{"compound": "Cs₇O₂Br₃", "space_group": "I4/mmm", "method": "r²SCAN+rVV10", "oxygen electric field gradient (Vzz) [×10²¹ V/m²]": 0.53, "η of the EFG at O": 0.00, "magnitude of the O quadrupole coupling constant [MHz]": 0.329, "O NQR frequency ν_NQR (highest line) [MHz]": 0.099}